First-principles data

Calculations on SnSi3O8 [Immm] (-3% biaxial strain in the (001) plane) with rigid-ion Morse (force field) yield a mean atomic volume of 8.9 Å^3/atom.

With PET-OMat-S (machine-learned potential), we obtain for SrSnS3 [R3m] (at 3 GPa) a mean atomic volume of 23.2 Å^3/atom.

Calculations on ordered Hf$_{0.5}$Ti$_{0.5}$C [Cmmm, no. 65] with DFT (PBEsol) yield a mean atomic volume of 11.6 Å^3/atom.

With SevenNet-0 (machine-learned potential), we obtain for Cs$_{6}$OI$_{4}$ [R$\bar{3}$c, no. 167] a mean atomic volume of 52.6 Å^3/atom.

With DFT (LDA), we obtain for ordered Sn$_{0.5}$Si$_{0.5}$O$_{2}$ [C2, no. 5] a mean atomic volume of 17.2 Å^3/atom.

Calculations on magnesium zinc oxide (Mg$_{4}$Zn$_{3}$O$_{7}$) [R$\bar{3}$m, no. 166] (R-3m order with 29% unlike pairs) with DFT (PBE) yield a mean atomic volume of 9.8 Å^3/atom.

With MACE-MPA-0 (machine-learned potential), we obtain for lithium platinum osmium oxide (Li$_{2}$PtOsO$_{6}$) [R$\bar{3}$, no. 148] (-1% biaxial strain in the (0001) plane) a mean atomic volume of 10.2 Å^3/atom.

With PBE+D3(BJ), we obtain for NiPS$_{3}$ [C2/m, no. 12] (+1.2% uniaxial strain along [010]) (remark: not the ground state) a mean atomic volume of 17.8 Å^3/atom.

With MACE-MPA-0 (machine-learned potential), we obtain for YAlBN$_{3}$ [P3m1, no. 156] a mean atomic volume of 11.7 Å^3/atom.

Calculations on WMoO6 [P4mm] (at 6 GPa) with DFT (LDA) yield a mean atomic volume of 13.2 Å^3/atom.

Calculations on ordered MgSi$_{0.5}$Ge$_{0.5}$O$_{3}$ [R3, no. 146] with PET-OMat-S (machine-learned potential) yield a mean atomic volume of 9.6 Å^3/atom.

With MACE-MPA-0 (machine-learned potential), we obtain for lanthanum titanium iron oxide (La$_{2}$TiFeO$_{6}$) [P4/mmm, no. 123] a mean atomic volume of 12.4 Å^3/atom.

With DFT (PBEsol), we obtain for CrTiCN [Pmmm, no. 47] a mean atomic volume of 9.1 Å^3/atom.

With DFT (PBEsol), we obtain for SbBN$_{2}$ [R3m, no. 160] a mean atomic volume of 10.5 Å^3/atom.

With DFT (PBEsol), we obtain for LiSbTe2 [Pmma] a mean atomic volume of 27.4 Å^3/atom.

Calculations on Gd2V2MoCr4 [P21/c] with PBE+U yield a mean atomic volume of 17.5 Å^3/atom.